First-principles data

rhombohedral CaF₆Ge [R3̄] | r²SCAN | magnetic moment per atom 0.00 Bohr magnetons per atom
orthorhombic Cu₂GdPtZn₂ [Imm2] | r²SCAN+rVV10 | maximum atomic magnetic moment μ_max 7.05 μB | μ_0M_s 0.00 T | Fermi-level spin polarization magnitude 0.0 % | energy change from FM to the most stable non-FM ordering -12 meV per magnetic atom